formula	symmetry	case	method	remark	result
B2 RhGa	Pm-3m	-	GAM	-	DOS near EF (about ±0.2 eV) 0.388 states/eV per atom; mean carrier speed at the Fermi energy 4.609 10⁵ m/s
(100)-oriented intermetallic WPt4Cu3 surface	I4/mmm	5.8 Å thick	DFT-HSE06	-	computed energy band gap 0.00 eV
Cu2HgSnSeTe3	Cm	Br incorporated on the Se sublattice, substitution level 1/4	DFT-PBEsol	-	ΔE_sub 0.18 eV
intermetallic Ti3V2Mo	Cmmm	-	HISS	not the ground state; doubtful	DOS near EF (about ±0.4 eV) 0.712 states/eV per atom
Cd6ZnS7	I-4m2	neutral S vacancy (site 1 of 4), 28-atom cell	DFT-HSE06	-	average displacement of first-nearest-neighbor atoms away from the defect site -0.235 Å; largest displacement magnitude among host-lattice atoms 0.804 Å
ZrIBr2	Cmcm	-	DFT (LDA)	-	DOS near EF (about ±0.4 eV) 0.709 states/eV per atom
(100)-oriented intermetallic MgPt2In surface	I4/mmm	10.4 Å thick	DFT-PBEsol	-	DOS near EF (about ±0.2 eV) 0.425 states/eV per atom
sodium radium iridium hydride (NaRaIrH6)	F-43m	neutral Ir on the Na site, simulation box of 36 atoms	r2SCAN0	-	computed energy gap between occupied and unoccupied states 2.810 eV; cell spin magnetic moment 2 Bohr magnetons; maximum local spin moment 1.811 Bohr magnetons
Pt2PTe3	P-3m1	-	MACE-MPA-0 (machine-learned potential)	-	elastic stiffness c44 10.40 GPa; highest zone-center phonon frequency of the computed cell 263.4 1/cm; Voigt-Reuss-Hill Poisson ratio ν_VRH 0.287; speed of sound (longitudinal, polycrystalline) 2.112 km/s; isotropic aggregate VS 1.155 km/s; elastic Debye temperature θD 130.5 K
Sr3Fe2SnO9	P-3m1	-	DFT-r2SCAN	-	isotropic aggregate VS 4.053 km/s; elastic Debye temperature θD 586.4 K
(100)-oriented NaNpCO5 surface	Pmn21	4.9 Å thick	BEEF-vdW	-	maximum local spin moment 2.116 Bohr magnetons
lanthanum palladium boride (La2Pd6B)	R-3m	C incorporated on the B sublattice, substitution level 1/4	WC	-	DOS near EF (about ±0.4 eV) 0.338 states/eV per atom
NbRh	P4/mmm	-	DFT-PBEsol	-	DOS near EF (about ±0.4 eV) 0.832 states/eV per atom
(110)-oriented intermetallic V4Pt5Au surface	P4/mmm	5.7 Å thick	DFT-HSE06	-	work function φ 4.84 eV
lithium cerium nitride (Li2CeN2)	P-3m1	-	N12	-	mean atomic volume 11.9 Å^3/atom
MgLaAu2Zn2	P-3m1	(11-20) surface, 8.9 Å film	DFT-PBEsol	-	computed energy band gap 0.00 eV
magnesium zinc hafnium nitride (Mg3ZnHf4N8)	C2	-	DFT-HSE06	-	computed energy band gap 3.50 eV
calcium yttrium rhodium germanide (CaYRh4Ge4)	P4/mmm	Sc incorporated on the Y sublattice, substitution level 1/4	DFT-PBEsol	-	ΔE_sub 0.74 eV
Nb4SnC2S	P-6m2	-	PET-OMat-S (machine-learned potential)	-	incompressibility 165 GPa
Sr4Pd6Zn2Al7Ga	I-42m	-	DFT-r2SCAN	-	ΔHf -0.64 eV per atom
WRu3Si2	P4/mmm	Ge substituting for Si, 12.5% Ge	r2SCAN+SOC	-	DOS near EF (about ±0.4 eV) 0.405 states/eV per atom
(010)-oriented intermetallic Au3InAl surface	P21/m	8.5 Å thick	PET-MAD-S 1.6 (machine-learned potential)	-	surface energy per unit area 0.85 J/m^2
vanadium aluminum oxide (VAlO3)	P21/m	(100)-oriented surface, 4.9 Å thick	HISS	not the ground state	ionization potential (IP) 6.95 eV
intermetallic W4CoCuAl10	P4/mmm	-	DFT-r2SCAN	-	DOS near EF (about ±0.4 eV) 0.244 states/eV per atom; spin polarisation of the electronic states near the Fermi level -44.61 %; maximum local spin moment 1.712 Bohr magnetons